First-principles data

Formula	Space group	Case	Theory	Remark	log₁₀ solubility of He (He/host atomic ratio) at 100 °C	log₁₀ solubility of He (He/host atomic ratio) at 400 °C	log₁₀ solubility of He (He/host atomic ratio) at 800 °C
Cu	Fm-3m	He trapped at a vacancy, vacancies in equilibrium, under 1 bar of He, if no compound forms	PBEsol on rescaled r2SCAN geometries	not checked against measurements	-44.0	-27.0	-19.1
TiN	Fm-3m, #225	helium interstitial defect (He_i), He partial pressure 1 bar, compound phases not considered	RPBE on rescaled r2SCAN geometries	not checked against measurements	-76.5	-45.4	-31.0
TiSi2	Fddd	interstitial He, under 1 bar of He, if no compound forms	r2SCAN	not checked against measurements	-60.1	-36.0	-24.7